DFT results

crystal; space group; case; theory; remark; result
Hf2Zr4TiNbO16; Imm2, orthorhombic; -; WC; doubtful: it includes the strain energy of another functional's geometry; mixing enthalpy with respect to Cmm2 HfZr2TiO8 and Cmm2 HfZr2NbO8 -4.222 meV per atom
MoN; P63/mmc, hexagonal; neutral interstitial nitrogen (N_i), in the nitrogen-rich limit, using a cell of 32 atoms; DFT (LDA); -; ΔEf 2.8 eV